amorphous InGaZnO4 of low density (5.24 g/cm³), H atom (neighbours Ga at 1.57 Å (which has 3 O); nearest O at 2.75 and 2.81 Å) at an O vacancy holding one H (charge 0; as H on metal; the missing O was bonded to 2 Ga and 2 Zn; nearest metals Ga at 1.7 Å, Zn at 2.5 Å, Ga at 2.9 Å, In at 3.3 Å and Zn at 3.5 Å) by LAK on r2SCAN geometries (remark: not checked against measurements; a learned potential made the glass; this form is never the stable one in HSE06) => A_iso(¹H) 18.3 MHz, weakest principal hyperfine coupling to the hydrogen-1 nucleus 15.6 MHz, second-strongest principal hyperfine coupling to the hydrogen-1 nucleus 15.9 MHz, A_max(¹H) (hyperfine principal value of largest magnitude) 23.4 MHz